[DFT-r2SCAN] tungsten impurity at the CSL Σ3 (111)[1-10] symmetric tilt boundary in face-centred cubic copper, area per solute atom of 0.66 nm² (remark: this method missed its lab check): segregation energy from a substitutional site in bulk Cu (negative if bound) (most stable site) = -0.03 eV